r2SCAN run on MnAu6CdAg [Cm] (remark: doubtful: it includes the strain energy of another functional's geometry) finished: excess enthalpy over a mechanical mixture of C2/m MnAu6Ag2 and C2/m MnAu6Cd2 = -9.301 meV atom⁻¹